Sb2Se2S [Pnma] / r2SCAN+rVV10 / Fröhlich polaron coupling constant αe of conduction-band electrons: 0.95 / large-polaron binding energy Ep (electrons): 18.8 meV / large-polaron mass m_pol (electrons): 0.371 m_0 / Fröhlich polaron coupling constant αh of valence-band holes: 1.75 / Fröhlich polaron binding energy for holes: 35.4 meV / effective mass of the large hole polaron: 1.565 m_0